Computed values

compound; symmetry; case; functional; remark; result
bulk fcc Cu without defects; -; uniaxially strained normal to (513) at 0 K, clamped laterally, no shear deformation, smallest cell, slip suppressed by construction; r2SCAN; not checked against measurements; ideal tensile strength σ_max (peak normal stress) 22.4 GPa
tin disulfide; P-3m1; 1T, tension along [0001], other stresses relaxed; r²SCAN+rVV10; this method missed its lab check; "ideal tensile strength (first maximum of the true stress) 1.27 GPa; σ_ideal/E 0.049"
ruthenium monosilicide; Pm-3m; [100] tensile test at a constant confining pressure of 4 GPa, other stresses relaxed, stress and strain measured from the hydrostatically compressed state; PBEsol; "not checked against measurements; in r2SCAN an instability sets in before the peak"; "ideal tensile strength (first maximum of the true stress) 28.8 GPa; critical engineering strain εc at peak tensile stress 10 %"
RhSi; P213; B20 structure, in tension along [100], other stresses relaxed; RPBE; the same calculation in r2SCAN missed its lab check; ideal tensile strength (first maximum of the true stress) 5.61 GPa
W; Im-3m; ordered alloy with Ca on 1 of 16 W sites, neutral W15Ca cell of symmetry Pm-3m, in tension along [100], other stresses relaxed; r2SCAN; "not checked against measurements; earlier instabilities weren't tested"; "ideal tensile strength (first maximum of the true stress) 27.7 GPa; critical engineering strain εc at peak tensile stress 15 %; change in ideal tensile strength relative to the pure host -14.4 %"
Σ9 (221)[1-10] symmetric tilt GB in fcc Al with substitutional Bi; -; 0.48 nm² of boundary per Bi atom, tensile test along the boundary normal at T = 0 K, in-plane lattice constants held fixed, 80-site bicrystal, shortest in-plane dimension 5.6 Å, boundary separation 14 Å; RPBE; "not checked against measurements; a rearranged structure's, as it gave way in part first, so it may depend much on the loading steps; usually a few % past an instability"; ideal tensile strength σ_max (peak normal stress) 7.3 GPa
HfSi2; Cmcm; C49 structure, axes c < a < b, in tension along [010], other stresses relaxed; PBEsol; the same calculation in r2SCAN missed its lab check; ideal tensile strength (first maximum of the true stress) 19.6 GPa
scandium trialuminide; Pm-3m; L1_2 phase, under uniaxial tensile stress along [210]; RPBE; the same calculation in r2SCAN missed its lab check; ideal tensile strength (first maximum of the true stress) 10.0 GPa
tantalum trialuminide; I4/mmm; D0₂₂ type, tensile loading along [001] superimposed on 8 GPa hydrostatic pressure held fixed, remaining stresses relaxed, stress and strain referred to the pressurized reference state; PBEsol; "not checked against measurements; in r2SCAN an instability sets in before the peak"; "ideal tensile strength (first maximum of the true stress) 40.3 GPa; critical engineering strain εc at peak tensile stress 27.5 %"
WS2; P63/mmc; 2H polytype, in tension along [10-10], other stresses relaxed; r²SCAN+rVV10; this method missed its lab check; "ideal tensile strength (first maximum of the true stress) 29.0 GPa; σ_ideal/E 0.120"
ruthenium; Fm-3m; [110] tensile deformation with full transverse and shear relaxation; PBEsol; "the same calculation in r2SCAN missed its lab check; in r2SCAN an instability sets in before the peak"; ideal tensile strength (first maximum of the true stress) 40.9 GPa
zinc selenide; F-43m; [111] tensile deformation with full transverse and shear relaxation; RPBE; the same calculation in r2SCAN missed its lab check; ideal tensile strength (first maximum of the true stress) 6.75 GPa
HfB2; P6/mmm; AlB2-type structure, in tension along [10-10], other stresses relaxed; r2SCAN; this method missed its lab check; "ideal tensile strength (first maximum of the true stress) 35.4 GPa; σ_ideal/E 0.060"
aluminum arsenide; F-43m; [211] tensile deformation with full transverse and shear relaxation; r2SCAN; this method missed its lab check; "ideal tensile strength (first maximum of the true stress) 15.7 GPa; σ_ideal/E 0.133"
HfN; Fm-3m; in tension along [111], other stresses relaxed; RPBE; "the same calculation in r2SCAN missed its lab check; in r2SCAN an instability sets in before the peak"; ideal tensile strength (first maximum of the true stress) 86.1 GPa
platinum cobalt oxide; R-3m; delafossite structure, uniaxial tension along [10-10], all other stress components relaxed; r2SCAN; this method missed its lab check; "ideal tensile strength (first maximum of the true stress) 37.7 GPa; σ_ideal/E 0.124"